Simulation summary

chalcopyrite BeGeP₂ by an optimally tuned hybrid (PBE-based, with a spin-orbit correction) → offset of the lowest direct gap above the band gap, calculated with the optimally tuned hybrid 0.33 eV
KBa2V4Si2N11 in P4bm by an optimally tuned hybrid (PBE-based, with a spin-orbit correction) → offset of the lowest direct gap above the band gap, calculated with the optimally tuned hybrid 0.23 eV
monoclinic GaAlO₃ in C2/m, monoclinic by an optimally tuned hybrid (PBE-based, with a spin-orbit correction) → offset of the lowest direct gap above the band gap, calculated with the optimally tuned hybrid 0.05 eV
Be₅Te₄S in I-4, tetragonal by an optimally tuned hybrid (PBE-based, with a spin-orbit correction) → offset of the lowest direct gap above the band gap, calculated with the optimally tuned hybrid 0.59 eV
Tl2Hg4AlBr3Cl6 in P1 by an optimally tuned hybrid (PBE-based, with a spin-orbit correction) → offset of the lowest direct gap above the band gap, calculated with the optimally tuned hybrid 0.10 eV
Pb₃O₂Br₂ in Pnma, orthorhombic by an optimally tuned hybrid (PBE-based, with a spin-orbit correction) → offset of the lowest direct gap above the band gap, calculated with the optimally tuned hybrid 0.06 eV
Li2Cd3GeTe3Se2S in P1 by an optimally tuned hybrid (PBE-based, with a spin-orbit correction) → offset of the lowest direct gap above the band gap, calculated with the optimally tuned hybrid 0.01 eV
NaCuAl2Te4 in I-4 by an optimally tuned hybrid (PBE-based, with a spin-orbit correction) → offset of the lowest direct gap above the band gap, calculated with the optimally tuned hybrid 0.00 eV
InPSe₂S₂ in C2, monoclinic by an optimally tuned hybrid (PBE-based, with a spin-orbit correction) → offset of the lowest direct gap above the band gap, calculated with the optimally tuned hybrid 0.30 eV
Te₃SeO₈ in P-1, triclinic by an optimally tuned hybrid (PBE-based, with a spin-orbit correction) → offset of the lowest direct gap above the band gap, calculated with the optimally tuned hybrid 0.03 eV
ScTaO4 in P21/c by an optimally tuned hybrid (PBE-based, with a spin-orbit correction) → offset of the lowest direct gap above the band gap, calculated with the optimally tuned hybrid 0.00 eV
Pb₂GeS₄ in P2₁, monoclinic by an optimally tuned hybrid (PBE-based, with a spin-orbit correction) → offset of the lowest direct gap above the band gap, calculated with the optimally tuned hybrid 0.20 eV
Sc₂Si₄O₁₁ in C2/c, monoclinic by an optimally tuned hybrid (PBE-based) → offset of the lowest direct gap above the band gap, calculated with the optimally tuned hybrid 0.14 eV, SR exact-exchange weight from optimal tuning 33.5 %, spread of the Wannier function used for tuning 0.98 Å²
ZnAl₂SnN₄ in P-42m, tetragonal by an optimally tuned hybrid (PBE-based, with a spin-orbit correction) → offset of the lowest direct gap above the band gap, calculated with the optimally tuned hybrid 0.00 eV
Cs₂HgSiTe₄ in C2, monoclinic by an optimally tuned hybrid (PBE-based, with a spin-orbit correction) → offset of the lowest direct gap above the band gap, calculated with the optimally tuned hybrid 0.28 eV
Ca₁₀Se₃F₁₆ in Pmm2, orthorhombic by an optimally tuned hybrid (PBE-based, with a spin-orbit correction) → offset of the lowest direct gap above the band gap, calculated with the optimally tuned hybrid 0.04 eV
ZnIn₃AsSe₄ in P1, triclinic by an optimally tuned hybrid (PBE-based, with a spin-orbit correction) → offset of the lowest direct gap above the band gap, calculated with the optimally tuned hybrid 0.00 eV
LiBiCl₄ in I4₁/a, tetragonal by an optimally tuned hybrid (PBE-based, with a spin-orbit correction) → offset of the lowest direct gap above the band gap, calculated with the optimally tuned hybrid 0.00 eV
LiBO2 in Pca21 by an optimally tuned hybrid (PBE-based) → offset of the lowest direct gap above the band gap, calculated with the optimally tuned hybrid 0.30 eV, SR exact-exchange weight from optimal tuning 36.9 %, spread of the Wannier function used for tuning 0.78 Å²
tetragonal silicon(IV) sulfide by an optimally tuned hybrid (PBE-based) → offset of the lowest direct gap above the band gap, calculated with the optimally tuned hybrid 0.12 eV, SR exact-exchange weight from optimal tuning 32.6 %, spread of the Wannier function used for tuning 1.86 Å²
ThTeSe₂ in P2₁/m, monoclinic by an optimally tuned hybrid (PBE-based, with a spin-orbit correction) → offset of the lowest direct gap above the band gap, calculated with the optimally tuned hybrid 0.06 eV
bismuth oxyselenide (Bi₂O₂Se) in I4/mmm, tetragonal by an optimally tuned hybrid (PBE-based, with a spin-orbit correction) → offset of the lowest direct gap above the band gap, calculated with the optimally tuned hybrid 0.84 eV
CaB2O4 in P6/mcc by an optimally tuned hybrid (PBE-based) → offset of the lowest direct gap above the band gap, calculated with the optimally tuned hybrid 0.00 eV, SR exact-exchange weight from optimal tuning 35.3 %, spread of the Wannier function used for tuning 1.52 Å²